First-principles data

We ran rev-vdW-DF2 on the band of the bend of OH bonded to Si (the 2nd highest in wavenumber of 3 such; one mode per cell) at the reacting site after the step O-H* + SiMe2(NMe2)2 → O-SiMe(NMe2)2* + CH4 on SiO<sub>2</sub>(101) (α-cristobalite, 4.9 single silanols/nm²) (1.6 nm² cell) (remark: such values missed their lab check in r2SCAN+rVV10; the product may have lower forms) and found that its harmonic wavenumber is 1030 cm-1. We ran r2SCAN+rVV10 on the band of the twist of CH2 bonded to C and N (mixed with the rock of CH3 bonded to C; the lower in wavenumber of 2 such; one mode per cell) at the reacting site after the step O-H* + Hf(NEtMe)4 → O-Hf(NEtMe)3* + HNEtMe on Si(100)-2×1 saturated with one OH and one H per dimer (OH groups aligned on one side of the row) (1.2 nm² cell) (remark: the product may have lower forms) and found that its harmonic wavenumber is 1292 cm-1.